r²SCAN+U fit to orders, Monte Carlo run on F6TcV (R-3), transition: Curie finished: Curie point from a fit to magnetic orderings = 289 K